Formula  Space group  Method  Result
monoclinic NaPtAsS₂  P2₁  rev-vdW-DF2  energy above the convex hull of competing phases 13 meV/atom
NaGe10MoTe8Se4  P3m1  HSEsol  atomic volume 24.9 Å3/atom